DFT results

A C atom (in a molecule with no bond to the surface; bonded to 2 H, N and C; one of 2 alike) of intact adsorbed HNEt2 on α-cristobalite SiO2(101) surface with 4.9 single silanol groups per nm² (coverage 0.61 × 10¹⁴ cm⁻²) was studied in r2SCAN on r2SCAN+rVV10 geometries (remark: at best metastable, as a reacted form is lower), where its Bader charge on C in the ground state equals 0.42 e, its Bader charge on C in the core-hole state, including the charge of the hole equals -0.74 e and its core-hole-induced increase in the adsorbate's Bader electron count (overestimates CT) equals 0.07.